DFT results

HfTiNi2 (space group P21/m, No. 11)
functional: DFT-r2SCAN
incompressibility: 163 GPa

HfVRh6 (space group P4/mmm, No. 123)
functional: DFT-r2SCAN
density of states at the Fermi level: 0.60 per eV per atom